At the HSE06 on r²SCAN geometries level, an O atom (bonded to 3 Ga; 2.81 Å from the defect) at interstitial H (charge -1; as a hydroxyl; nearest metals Ga at 2.4 Å, Ga at 2.4 Å, Ga at 2.4 Å, Ga at 2.5 Å and Ga at 2.8 Å) in a-In–Ga–Zn–O with cation ratio In:Ga:Zn = 1:4:1 (remark: such values missed their lab check; a learned potential made the glass; it may ionize in a larger cell; metals trap two of the electrons, and in HSE06 such forms are almost never as stable as charge +1) shows a quadrupole coupling C_Q of ¹⁷O of 4.20 MHz.
At the rev-vdW-DF2 level, the reaction NH2* → NH* + H* on Ru(10-15) (remark: this method missed its lab check) shows an activation barrier from the adsorbed reactant of 1.15 eV.
According to CCSD(T)//PBE0-D3(BJ), the gas-phase reaction Rh(EtCp)(chd) → Rh(EtCp) + chd (chd: 1,3-cyclohexadiene) (remark: not checked against measurements) has a bond dissociation enthalpy at 298 K of 364.2 kJ/mol.
According to HSE, a threefold-coordinated C atom with one dangling bond and three Si neighbours, near the interface between SiO2 and the polar (0001) and (000-1) faces of 4H-SiC (model no. 3) (d = 0.9 Å into 4H-SiC, interface 2: SiO2/C-face 4H-SiC(000-1)) (remark: one site in one model) has a net spin moment (charge state -1) of 0.00 μB, a length of the C atom's shortest bond, to Si (charge state -1) of 1.796 Å and an intrinsic atomic orbital (IAO) charge of the C atom (charge state -1) of -1.19 e.
According to r²SCAN-D4/SMD//B3LYP-D4, the reaction SiF3(NHSiH3) + NH2OH → SiF3(ONH2) + SiH3(NH2) in aqueous solution (non-ionized species at 1 mol·L⁻¹ in pure water, solvent not modeled explicitly) (remark: checked against only a few measurements) has a Gibbs energy of reaction at 25 °C of -16.9 kJ/mol.
According to PBE0-D3(BJ) on r²SCAN+rVV10 geometries, the reaction Si-O + HBr → Si-Br + H-O of one molecule with one Si-O bond in organosilicate glass (SiCOH) with one methyl group to each Si (modelled as Si22C22O33H66) (at one 1.63 Å bond picked as typical, with the attacked Si bonded to 3 O and 1 C, and the leaving O to 2 Si at an angle of 148° to the bond) (remark: barely checked against measurements; the glass is a bond-switching model; probably about 0.2 eV too low, to judge by coupled cluster on molecules) has a transition-state energy (relative to the free gas and the empty glass) of 1.19 eV and an activation barrier (from the molecule's lowest state beside the bond) of 1.44 eV.
According to rev-vdW-DF2, the surface reaction AlH3Cl* → AlH3* + Cl* on the Al-terminated γ-TiAl(110) surface (remark: the saddle has no imaginary mode on a rigid slab) has a Al-Cl distance in the transition state (breaking bond) of 2.64 Å, a net Bader charge on the adsorbate in the transition state of -1.66 e and a zero-point correction to the forward barrier of -0.03 eV.
According to rev-vdW-DF2, C4* (star) → CCC* + C* on RuAl(100) (Al-terminated) (star-C4: three bare carbon atoms around a fourth) has a C-C distance in the transition state (breaking bond) of 1.92 Å, a magnitude of the transition state's imaginary frequency (rigid slab) of 249 cm-1, a net Bader charge on the adsorbate in the transition state of -4.71 e and a zero-point correction to the forward barrier of -0.06 eV.